- rhombohedral SnGeO3 in R-3, No. 148, temperature: 900, bands: hse06, doping: 21: Boltzmann transport with scattering in proportion to the density of states (r2SCAN's bands fitted to HSE06's, with spin-orbit coupling) thermoelectric power for 10²¹ electrons/cm³ at 900 K assuming a relaxation time inversely proportional to the density of states -131 μV/K
- orthorhombic Y3AlO6 in Cmc2_1, No. 36, temperature: 900, bands: hse06, doping: 21: Boltzmann transport with scattering in proportion to the density of states (r2SCAN's bands fitted to HSE06's, with spin-orbit coupling) thermoelectric power for 10²¹ electrons/cm³ at 900 K assuming a relaxation time inversely proportional to the density of states 4 μV/K, Seebeck coefficient α with DOS-proportional scattering at a p-type doping level of 10²¹ cm⁻³ and 900 K 129 μV/K